First-principles data

crystal  space group  system  method  remark  E_surf [J/m2]
ScAuGe  P63mc  (10-11) face  r²SCAN  -  1.37
ThMg2Si2  P4/mmm  (110) face  r²SCAN  -  1.22
CaRhSn2  Cmcm  (041) face  r²SCAN+rVV10  -  1.00
LaOs2B2  Fddd  (101) face  r²SCAN+rVV10  -  2.24
LaRhGe2  Cmcm  (110) face  r²SCAN+rVV10  -  1.43
CaCo2Ge2  I4/mmm  (103) face, nonmagnetic calculation  r²SCAN+rVV10  -  1.56
NbSi31  I-43m  (310) face  r²SCAN  -  1.42
Sr2CuO2Br  R-3m  (10-14) face  r²SCAN  -  0.52
Zn16SeS15  I-43m  (110) surface  r²SCAN  -  0.53
Ba2AuO2I  R-3m  (10-14) face  r²SCAN+rVV10  -  0.44
Zr2Ir2Zn  Immm  (001) surface  r²SCAN  -  1.98
Au2ZrAl  Fm-3m  (211) face  r²SCAN+rVV10  -  1.56
AlB2-type TaB2  P6/mmm  (10-11) surface  LDA  -  2.02
HfSi31  I-43m  (111) surface  r²SCAN  may be polar  1.51
antiperovskite La3InO  -  (110) face  r²SCAN+rVV10  -  1.29
Y2Ir2Al  Immm  (112) face  r²SCAN  -  1.40